## cubic Al2Au (space group Fm-3m)
PBEsol on rescaled r2SCAN geometries results
remark: not checked against measurements
area-normalized bulk ballistic conductance G_bal/A along [10-1] at 300 K: 0.717 ×10¹⁵ S/m²

## hexagonal TaSi2 (space group P6222)
PBEsol on rescaled r2SCAN geometries results
remark: not checked against measurements
area-normalized bulk ballistic conductance G_bal/A along [11-2-3] at 300 K: 0.381 ×10¹⁵ S/m²

## cubic AlOs (space group Pm-3m)
RPBE on rescaled r2SCAN geometries results
remark: not checked against measurements
area-normalized bulk ballistic conductance G_bal/A along [011] at 300 K: 1.33 ×10¹⁵ S/m²

## trigonal Al3Pd2 (space group P-3m1)
RPBE on rescaled r2SCAN geometries results
remark: not checked against measurements
area-normalized bulk ballistic conductance G_bal/A along [1-210] at 300 K: 0.546 ×10¹⁵ S/m²